Simulation summary

| compound | space group | system | theory | remark | result |
|---|---|---|---|---|---|
| Sn5CdO6 | P4mm | cell parameters taken from Sn5ZnO6 | LDA | - | N(E) within ~0.4 eV of E_F 0.168 states/eV per atom |
| NbZr2TiO8 | I-4 | - | WC | doubtful | N(E) within ~0.4 eV of E_F 0.373 states/eV per atom |
| Mn3Co6Zn2Sb | P-3m1 | - | PBEsol | doubtful | N(E) within ~0.4 eV of E_F 0.760 states/eV per atom |
| Ti3Mo3Si5 | Cm | 3 GPa | PBEsol | - | N(E) within ~0.4 eV of E_F 0.661 states/eV per atom |
| Ti4FeS8 | C2/m | at 2.5 GPa | PBEsol | - | N(E) within ~0.4 eV of E_F 0.453 states/eV per atom |
| SnSi11 | C222 | under biaxial strain of +1.5% in the (001) plane | GFN1-xTB (tight binding) | - | N(E) within ~0.4 eV of E_F 0.514 states/eV per atom; strain energy E_s 5.925 meV/atom; average in-plane normal stress (+ tensile, − compressive) 3.513 GPa |
| HfCrSb2 | P-3m1 | under biaxial strain of +1% in the (0001) plane | LDA | - | N(E) within ~0.4 eV of E_F 0.582 states/eV per atom; largest single-site spin moment (m_max) 2.793 Bohr magnetons; strain energy E_s 1.238 meV/atom; average in-plane normal stress (+ tensile, − compressive) 0.854 GPa |
| Mn5Si3 | P6_3/mcm | uniaxially strained by +2% along [11-20], zero transverse strain | PBEsol | - | N(E) within ~0.4 eV of E_F 1.202 states/eV per atom; longitudinal stress in uniaxial tension (+) or compression (−) 8.701 GPa |
| Hf3VO8 | Pmm2 | - | WC | doubtful | N(E) within ~0.4 eV of E_F 0.180 states/eV per atom; spin polarization P close to the Fermi level 99.93 % |
| La2BiSb3 | Aem2 | -3% equibiaxial strain in (001), other strain components zero | LDA | doubtful | N(E) within ~0.4 eV of E_F 0.404 states/eV per atom |
| MnFe2Pt4Ni5 | Pmmm | -2% uniaxial strain along [100] | PBEsol | - | N(E) within ~0.4 eV of E_F 0.879 states/eV per atom; spin polarization P close to the Fermi level -30.74 %; largest single-site spin moment (m_max) 3.391 Bohr magnetons; strain energy E_s 2.933 meV/atom; longitudinal stress in uniaxial tension (+) or compression (−) -3.600 GPa |
| Y3Ni6Si2 | Im-3m | uniaxial strain ε = +2.4% along [111] | PW91 | doubtful: the average over energy may be far from the value at the Fermi level itself, and can even change the other way | N(E) within ~0.4 eV of E_F 0.774 states/eV per atom |
| HfTi2C3 | C2/m | - | PBE | - | N(E) within ~0.4 eV of E_F 0.163 states/eV per atom |
| HfTaSi | Pnma | - | PBE | - | N(E) within ~0.4 eV of E_F 0.502 states/eV per atom |
| Fe3C2 | Pnma | - | r²SCAN | - | N(E) within ~0.4 eV of E_F 0.532 states/eV per atom; spin polarization P close to the Fermi level -28.83 %; largest single-site spin moment (m_max) 2.252 Bohr magnetons |
| Hf5TiC2N4 | P-3m1 | - | PBE | - | N(E) within ~0.4 eV of E_F 0.276 states/eV per atom |
| Hf3Ta5N8 | Pmm2 | - | PBEsol | - | N(E) within ~0.4 eV of E_F 0.279 states/eV per atom |
| Ru2Ni3Zn | P4/mmm | - | vdW-DF2 | - | N(E) within ~0.4 eV of E_F 1.090 states/eV per atom |
| Nb2Ti3W3N8 | P3m1 | +3% biaxial strain in the (0001) plane | PBEsol | - | N(E) within ~0.4 eV of E_F 0.355 states/eV per atom; strain energy E_s 39.09 meV/atom; average in-plane normal stress (+ tensile, − compressive) 20.03 GPa |
| HfMo2N3 | C2/m | - | PBE | - | N(E) within ~0.4 eV of E_F 0.369 states/eV per atom |
| TiPd | Pmma | 9 GPa | PBE | - | N(E) within ~0.4 eV of E_F 1.150 states/eV per atom |
| ZrNb4VN6 | P3m1 | 12 GPa | LDA | - | N(E) within ~0.4 eV of E_F 0.513 states/eV per atom |
| HfNb3O8 | Immm | - | PBEsol | - | N(E) within ~0.4 eV of E_F 0.530 states/eV per atom |
| m-Ni4B3 | - | - | RPBE | - | N(E) within ~0.4 eV of E_F 0.448 states/eV per atom |